First-principles data

DFT-LDA predicts that wurtzite AlN with La on 25% of the cation sites, with the dopants filling whole columns along c (stress-free, Al36La12N48 cell, uniform polarization reversal through the layered hexagonal structure) (remark: not checked against measurements) has a ferroelectric switching barrier of 313.3 meV per formula unit, an energy of the switched state referenced to the as-built state, dopants staying on the same sites of -0.1 meV per formula unit and a spontaneous polarisation along c, taken as half the switched charge of 115.9 μC/cm2.
ωB97M-V/SMD//B3LYP-D4 gives the aqueous-phase H₂O₂ oxidation of the SiH₂F-SiH₃ cluster model of Si at its Si-Si bond (with 3 extra water molecules treated explicitly, 1 mol L⁻¹ etchant, oxidation via a multistep mechanism) (remark: this method missed its lab check) a gas-phase electronic contribution to ΔG‡ at 25 °C of 32.8 kJ/mol, a continuum solvation contribution to ΔG‡ at 25 °C of 11.5 kJ/mol, a ZPE correction to the activation free energy at 25 °C of -1.6 kJ/mol, a thermal enthalpy contribution to the Gibbs free energy of activation at 25 °C of -2.2 kJ/mol and an entropy term (-TΔS) of the free energy barrier at 25 °C of 52.0 kJ/mol.
RPBE//r²SCAN+rVV10 gives the reaction Hf* + 4 F* + 2 Hacac(g) → Hf vacancy + HfF2(acac)2(g) + 2 HF(g) at a top Hf atom (originally bonded to already come out onto the surface, 6.3 Å from its site, and has 6 F) on fluorinated monoclinic HfO₂(-111) surface at a F coverage of 18.3 nm⁻² (reconstructed surface, 1.31 nm² cell) (remark: r2SCAN+rVV10 missed its lab check on which materials etch; the surface has many rebuilt forms, and lower ones may exist; the surface is metastable, as it has a lower form) a total reaction energy per atom removed of 1.22 eV.
optB88-vdW//r²SCAN+rVV10 gives the reaction MoF6 → MoF5* + F* (opening one of the surface's Si-O bonds) on methylated a-SiO₂ (SiOCH model) with 2.8 Si-CH₃ and 1.4 OH per nm² (slab cell with a surface area of 1.45 nm²) (remark: r2SCAN+rVV10 missed its lab check on barriers; one patch of a glass that a learned potential made; the slab may have a lower form) a barrier height measured from the adsorbed state of 1.05 eV and an ETS relative to the separated reactants of 0.42 eV.
r²SCAN on r²SCAN+rVV10 geometries gives a Si atom (bonded to 4 Mo of the surface) of reacted SiH2I2 (split into Si (on Mo), 2 × H (on Mo) and 2 × I (on Mo)) on clean Mo(110) (adsorbed at an areal density of 0.89/nm²) (remark: other products may be lower) a ground-state Bader charge of Si of -0.30 e, a final-state Bader charge of Si, including the core-hole charge of -0.78 e and a screening electrons gained by the adsorbate with the core hole (Bader count, which overstates charge transfer) of 1.47.
r²SCAN gives a Zn atom (bonded to 4 O; 2.97 Å from the defect) at an O vacancy (charge +2; the missing O was bonded to 1 In and 2 Ga; nearest metals Ga at 2.1 Å, In at 2.2 Å, Ga at 2.4 Å, Zn at 3.0 Å and Ga at 3.0 Å) in amorphous InGaZnO₄ cooled from the melt at 270 K/ps (remark: such values missed their lab check; a learned potential made the glass; includes a lasting rearrangement of the glass) a QCC C_Q for Zn-67 of 9.7 MHz and a ηQ of 0.81.
r²SCAN gives a silicon dopant on a zinc site neighboring a zinc vacancy defect in zincite (OZn) (at the energy minimum of the migration path) (remark: a rival form or path lies close; not checked against measurements) a relaxation volume in charge state 0 of -3.4 Å3.
HSE06 on r²SCAN geometries gives a Zn atom (bonded to 3 O; to 4 O without the defect; 3.78 Å from the defect) at an O vacancy holding one H (charge -1; as H on metal; the missing O was bonded to 2 In and 2 Zn; nearest metals Zn at 2.0 Å, In at 2.1 Å, In at 2.3 Å, Zn at 2.4 Å and Ga at 2.7 Å) in amorphous indium gallium zinc oxide with an atomic ratio of In:Ga:Zn = 2:1:2 (remark: such values missed their lab check; a learned potential made the glass; it may ionize in a larger cell; metals trap two of the electrons, and in HSE06 such forms are almost never as stable as charge +1) a QCC C_Q for Zn-67 of -15.6 MHz.
HSE06-D3(BJ)//r²SCAN+rVV10 with a ωB97M-V cluster correction predicts that the reaction SiH2Br2(g) → SiH2Br* + Br* (dissociative adsorption) at the two atoms of one dimer (bare Si and bare Si) on otherwise passivated Si(001)-(2×1):H surface (lateral cell size 2.36 nm²) (remark: not checked against measurements) has an energy of adsorption of the unreacted species (exothermic taken as negative) of -0.62 eV and a reaction energy ΔEr with respect to the isolated reactants of -2.70 eV.
r²SCAN gives the asymmetric 33.6° grain boundary (-2 -13 5)/(-3 -3 2) (Σ33) in fcc Cu an excess volume per area, ΔV/A of 0.29 angstrom and a minimum Cu-Cu internuclear distance of 2.25 angstrom.
RPBE predicts that a boron dopant on a nitrogen site in B1 NZr (remark: not checked against measurements) has a relaxation volume of 4.8 Å3, a strain derivative of the formation energy under tensile biaxial strain in the (001) plane of -112 meV/% and a ∂E_form/∂ε for [100] uniaxial loading with free lateral relaxation, tensile strain positive of -46 meV/%.
r²SCAN-D4//ωB97X-D3(BJ) gives the gas-phase dissociation GeCl2(NCMe) → GeCl(NCMe) + Cl (NCMe: acetonitrile) (remark: not checked against measurements) a ΔE_diss(0 K) of 3.96 eV.
a collision-limit estimate on ωB97M-V//PBE0-D3(BJ) gives the gas-phase reaction TiF3Cl → TiF3 + Cl (remark: not checked against measurements) a log10 k∞ (s⁻¹), upper bound, 200 °C of -25.0, a log10 k∞ (s⁻¹), upper bound, 300 °C of -17.7 and a log10 k∞ (s⁻¹), upper bound, 400 °C of -12.6.
HISS gives a titanium dopant on a hafnium site in m-HfO₂ (N↑ − N↓ equivalent to 1 μB at q = -1 and 2 μB at q = -2) (remark: such barriers missed their lab check, and real ones can be far lower) a classical electron trapping barrier from configuration-coordinate potential energy curves, defect charge -1 before capture of 0.03 eV and a Marcus barrier for conduction-band electron capture by the -1 charge state of 0.03 eV.
B2GP-PLYP-D3(BJ)//ωB97X-D3(BJ) gives the process InI(g) + e⁻ → In⁺(g) + I(g) + 2e⁻ (remark: not checked against measurements) a thermochemical threshold Eth(0 K) of 9.05 eV.
r²SCAN+rVV10 gives an Mo adatom on free-standing bicrystalline graphene with a pentagon-heptagon tilt boundary, θ = 21.8° (at the transition state for crossing the sheet) an absolute out-of-plane displacement from the sheet mid-plane of 0.41 angstrom, an electrons lost by Mo according to Bader charge analysis of 1.58 e, an atomic moment of molybdenum by Hirshfeld analysis of 1.06 μB, a spin moment of the whole cell (N↑ − N↓) of 1 μB, a nearest-neighbour Mo–C distance of 1.91 angstrom and a deformation energy, E_def, of the 2D sheet of 11.02 eV.
HSE06 on r²SCAN+rVV10 geometries predicts that yttrium-doped Hf₀.₅Zr₀.₅O₂ in the polar Pca2_1 phase, Y on 6.25% of cation sites with compensating V_O on 1.56% of O sites ((111) film under 0% biaxial strain, one quasirandom Hf₁₅Zr₁₅Y₂O₆₃ supercell, lowest of the unconstrained polarization-reversal paths found, 32 f.u. reversed) (remark: not checked against measurements) has a ferroelectric switching barrier of 40.1 meV per formula unit.
r²SCAN predicts that an excess Mg atom in non-crystalline Ti₃₇Al₂₇C₃₆ (largest-void insertion with ionic relaxation, mean of the per-site values) (remark: a learned potential made the glass) has a magnetic moment of Mg at rest (not at a saddle point) of 0.0 μB and a d_min(Mg–X) at rest, X = any neighbouring atom of 2.19 angstrom.
rev-vdW-DF2//r²SCAN+rVV10 predicts that N₂O on the rutile SnO₂ (110) surface, bare (molecular adsorption, coverage 0.78 nm⁻²) (remark: depends on the slab's thickness) has an energy of adsorption, negative when adsorption is favorable of -0.48 eV.
r²SCAN predicts that amorphous indium gallium zinc oxide (In:Ga:Zn = 1:4:1 in atomic ratio) with interstitial chlorine (at a site where it is a chloride anion at net charge -1, Cl bound to neighboring Ga at 2.32 Å and In at 2.61 Å, electron chemical potential at the CBM, μ_Cl = ½μ(Cl₂)) (remark: a learned potential made the glass; not checked against measurements; one site in one model; includes a lasting rearrangement of the glass) has an energy required to form the defect in charge state -1 of -1.81 eV.
HSE gives Cr on Ga's site in β-Ga2O3 (C2/m) (charge 0, spin 3/2, on the Ga site with 6 O at a mean 2.00 Å, about Cs symmetry, nucleus: Ga with 4 O at 1.83 to 1.87 Å, 3.34 Å from the atom with the most spin, mean of 2 alike) (remark: the isotropic part lacks core polarization) a gallium-69 contact hyperfine constant of 7.61 MHz and an anisotropic part (A∥ − a_iso)/2 of the ⁶⁹Ga hyperfine interaction of 0.79 MHz.
RPBE//rev-vdW-DF2 predicts that the Al(CH₃)₂ClF* → Al(CH₃)₂Cl* + F* step on the Al-terminated γ-TiAl(110) slab has a reaction barrier measured from the adsorbed reactant of 1.28 eV.
B2GP-PLYP-D3(BJ)//ωB97X-D3(BJ) gives the gas-phase ion-pair formation e⁻ + HfCl3(NHtBu) → HfCl2(NHtBu)⁺ (rearranged) + Cl⁻ + e⁻ (remark: not checked against measurements) a thermochemical threshold Eth(0 K) of 8.21 eV.
r²SCAN gives a Zn atom (bonded to 4 O at 1.87 to 2.27 Å) in amorphous indium gallium zinc oxide with an atomic ratio of In:Ga:Zn = 3:2:1 (sample 2, generated by quenching, no defect introduced) (remark: such values missed their lab check; a learned potential made the glass; the sign means little, as η is near 1) a QCC C_Q for Zn-67 of 35.0 MHz and a ηQ of 0.98.